Calculated properties

DFT (PBEsol) gives a nitrogen atom occupying an oxygen lattice site (N_O) in Föppl-structure LiO (substitution level 1/16) a total spin magnetic moment of the cell of 1 Bohr magnetons and a maximum atom-resolved spin moment of 0.232 Bohr magnetons.
vdW-DF-cx predicts that a nitrogen atom occupying an oxygen lattice site (N_O) in anatase-type SnO₂ (substitution level 1/20) has a total spin magnetic moment of the cell of 1 Bohr magnetons and a maximum atom-resolved spin moment of 0.885 Bohr magnetons.
DFT-LDA predicts that a nickel atom occupying a zinc lattice site (Ni_Zn) in rhombohedral MgZnO₂ (space group R-3m) (substitution level 1/7) has a total spin magnetic moment of the cell of 1.999 Bohr magnetons and a maximum atom-resolved spin moment of 1.498 Bohr magnetons.
DFT-LDA gives a neutral selenium-on-tungsten antisite defect (Se_W) in hexagonal WSe₂ (space group P6₃/mmc) (-1.2% biaxial strain in the (0001) plane, 24-atom supercell) (remark: doubtful) a total spin magnetic moment of the cell of 0.003 Bohr magnetons.
r2SCAN meta-GGA gives an antimony atom occupying a tellurium lattice site (Sb_Te) (4-fold site) in tetragonal B₂Te₅ (space group I4/m) (substitution level 1/20) a total spin magnetic moment of the cell of 1 Bohr magnetons and a maximum atom-resolved spin moment of 0.430 Bohr magnetons.
DFT-LDA gives an indium atom occupying a germanium lattice site (In_Ge) in a sheet of SnGeSe₄ (dopant: In, 16.7%) (remark: doubtful: the moment doesn't fit the electron count, so bands are partly filled on this k-mesh) a total spin magnetic moment of the cell of 0.516 Bohr magnetons and a maximum atom-resolved spin moment of 0.040 Bohr magnetons.
DFT (PBEsol) gives a neutral missing potassium atom (V_K) in KBBF (KBe₂BO₃F₂) (calculated in a cell of 36 atoms) a total spin magnetic moment of the cell of 0.963 Bohr magnetons and a maximum atom-resolved spin moment of 0.071 Bohr magnetons.
DFT (PBE) gives a neutral missing oxygen atom (V_O) (next to 2 Fe and 1 Sb) in orthorhombic FeSbO₄ (space group F222) (calculated in a cell of 36 atoms) a total spin magnetic moment of the cell of 0.000 Bohr magnetons and a maximum atom-resolved spin moment of 3.588 Bohr magnetons.
rev-vdW-DF2 predicts that a neutral tungsten interstitial (Wᵢ) in trigonal WMoSe₄ (space group P-3m1) (calculated in a cell of 36 atoms) (remark: doubtful) has a total spin magnetic moment of the cell of 0.315 Bohr magnetons and a maximum atom-resolved spin moment of 0.042 Bohr magnetons.
WC gives a lanthanum atom occupying a barium lattice site (La_Ba) in rhombohedral BaTiO₃ (dopant: La, 25%) (remark: doubtful) a total spin magnetic moment of the cell of 0.002 Bohr magnetons and a maximum atom-resolved spin moment of 0.001 Bohr magnetons.
DFT-LDA predicts that a neutral phosphorus interstitial (Pᵢ) in wurtzite InP (calculated in a cell of 36 atoms) (remark: doubtful: the moment doesn't fit the electron count, so bands are partly filled on this k-mesh) has a total spin magnetic moment of the cell of 0.545 Bohr magnetons and a maximum atom-resolved spin moment of 0.184 Bohr magnetons.
mBJ predicts that In substituting for Si (site 2 of 2) in SnGe2Si3N8 (space group C2) (1 in 6) has a total spin magnetic moment of the cell of 1 Bohr magnetons and a maximum atom-resolved spin moment of 0.501 Bohr magnetons.
DFT-LDA gives Cd substituting for Na in NaScO2 (space group R-3m) (under +4.5% of biaxial strain in the (0001) plane, 1 in 7) (remark: doubtful) a total spin magnetic moment of the cell of 0.408 Bohr magnetons and a maximum atom-resolved spin moment of 0.240 Bohr magnetons.
DFT (PBEsol) predicts that neutral hydrogen at an interstitial site (Hᵢ) in hexagonal TiSiC₂ (space group P6₃mc) (calculated in a cell of 32 atoms) (remark: doubtful) has a total spin magnetic moment of the cell of 0.003 Bohr magnetons and a maximum atom-resolved spin moment of 0.001 Bohr magnetons.
optB88-vdW predicts that a neutral Li-on-Ta antisite in ferroelectric LiTaO3 (space group R3c) (40-atom cell) has a total spin magnetic moment of the cell of 4 Bohr magnetons and a maximum atom-resolved spin moment of 0.863 Bohr magnetons.
PW91 gives an arsenic atom occupying a selenium lattice site (As_Se) in rock-salt CaSe (substitution level 1/16) (remark: doubtful: the moment doesn't fit the electron count, so bands are partly filled on this k-mesh) a total spin magnetic moment of the cell of 0.826 Bohr magnetons and a maximum atom-resolved spin moment of 0.324 Bohr magnetons.
HSE06 hybrid DFT gives a zinc atom occupying an aluminum lattice site (Zn_Al) in monoclinic Sc₂AlN₃ (space group P2₁/m) (substitution level 1/4) (remark: doubtful) a total spin magnetic moment of the cell of 0.000 Bohr magnetons and a maximum atom-resolved spin moment of 0.000 Bohr magnetons.
DFT (PBE) predicts that an arsenic atom occupying a selenium lattice site (As_Se) (site 1 of 4) in triclinic Ga₂Se₂S (space group P1) (dopant: As, 25%) (remark: doubtful) has a total spin magnetic moment of the cell of 0.089 Bohr magnetons and a maximum atom-resolved spin moment of 0.015 Bohr magnetons.
r2SCAN meta-GGA gives a phosphorus atom occupying an oxygen lattice site (P_O) (next to 2 Ta) in orthorhombic Ba₂ScTaO₆ (space group Amm2) (dopant: P, 8.33%) a total spin magnetic moment of the cell of 1 Bohr magnetons and a maximum atom-resolved spin moment of 0.358 Bohr magnetons.
DFT (PBE) predicts that a sulfur atom occupying an iodine lattice site (S_I) in hexagonal LiI (space group P6₃mc) (substitution level 1/18) has a total spin magnetic moment of the cell of 0.999 Bohr magnetons and a maximum atom-resolved spin moment of 0.408 Bohr magnetons.
r2SCAN meta-GGA predicts that a neutral Zn vacancy in ZnAl2S4 (space group Fd-3m) (28-atom cell) (remark: doubtful: the moment doesn't fit the electron count, so bands are partly filled on this k-mesh) has a total spin magnetic moment of the cell of 1.224 Bohr magnetons and a maximum atom-resolved spin moment of 0.168 Bohr magnetons.
DFT (PBE) gives Ga substituting for Cd in CdMgS2 (space group P3m1) (1 in 9) (remark: doubtful) a total spin magnetic moment of the cell of 0.256 Bohr magnetons and a maximum atom-resolved spin moment of 0.046 Bohr magnetons.
DFT (PBE) predicts that Pb substituting for Bi in rhombohedral BiFeO3 (space group R3c) (1 in 6) has a total spin magnetic moment of the cell of 1.001 Bohr magnetons and a maximum atom-resolved spin moment of 3.585 Bohr magnetons.
DFT (PBEsol) gives a germanium atom occupying a boron lattice site (Ge_B) in a sheet of BN (substitution level 1/16) a total spin magnetic moment of the cell of 1 Bohr magnetons and a maximum atom-resolved spin moment of 0.304 Bohr magnetons.
r2SCAN meta-GGA predicts that a neutral missing strontium atom (V_Sr) in cubic SrTiO₃ (calculated in a cell of 35 atoms) (remark: doubtful) has a total spin magnetic moment of the cell of 2 Bohr magnetons.
RPBE gives a nitrogen atom occupying an oxygen lattice site (N_O) (next to 1 Ge and 2 Hf) in orthorhombic HfGeO₄ (space group Cmmm) (dopant: N, 12.5%) a total spin magnetic moment of the cell of 1 Bohr magnetons and a maximum atom-resolved spin moment of 0.274 Bohr magnetons.
mBJ gives N substituting for O in B6O (space group R-3m) (12.5% N) a total spin magnetic moment of the cell of 1 Bohr magnetons and a maximum atom-resolved spin moment of 0.454 Bohr magnetons.
DFT (PBEsol) predicts that a neutral missing gallium atom (V_Ga) (6-fold site) in monoclinic GaAlO₃ (space group Cm) (calculated in a cell of 30 atoms) has a total spin magnetic moment of the cell of 3 Bohr magnetons and a maximum atom-resolved spin moment of 0.417 Bohr magnetons.
DFT (PBEsol) predicts that a carbon atom occupying a nitrogen lattice site (C_N) (site 3 of 6) in trigonal Y₄InAlN₆ (space group P3m1) (dopant: C, 16.7%) (remark: doubtful: the moment doesn't fit the electron count, so bands are partly filled on this k-mesh) has a total spin magnetic moment of the cell of 0.728 Bohr magnetons and a maximum atom-resolved spin moment of 0.284 Bohr magnetons.
DFT-LDA predicts that Ge substituting for P in AlPS4 (space group I-4) (12.5% Ge) (remark: doubtful: the moment doesn't fit the electron count, so bands are partly filled on this k-mesh) has a total spin magnetic moment of the cell of 0.523 Bohr magnetons and a maximum atom-resolved spin moment of 0.091 Bohr magnetons.
r2SCAN meta-GGA gives a neutral As vacancy (site 2 of 2) in Ga3PAs2 (space group P3m1) (under +0.5% of biaxial strain in the (0001) plane ({111} on the underlying cubic axes), 24-atom cell) (remark: doubtful) a total spin magnetic moment of the cell of 0.333 Bohr magnetons and a maximum atom-resolved spin moment of 0.046 Bohr magnetons.
DFT (PBE) predicts that an iodine atom occupying a selenium lattice site (I_Se) (site 1 of 4) in trigonal Hf₃ZrSe₈ (space group P-3m1) (dopant: I, 4.17%) (remark: doubtful) has a total spin magnetic moment of the cell of 0.472 Bohr magnetons and a maximum atom-resolved spin moment of 0.148 Bohr magnetons.